Compound; Symmetry; Functional; Remark; Maximum zone-center phonon frequency (no LO-TO splitting) [cm-1]
Ag2Ca; Imma; MACE-MPA-0 (machine-learned potential); without LO-TO splitting; 167